Simulation summary

compound	symmetry	system	theory	remark	ΔE$_{sub}$ [eV]
LuAuSi	#187	Si-site In, 1-in-8 replacement	GAM	doubtful: it includes the strain energy of another functional's geometry	0.98
Hf2Ge	I4/mcm	K substituting for Hf, 1 in 16	r²SCAN+SOC	doubtful: it includes the strain energy of another functional's geometry	5.34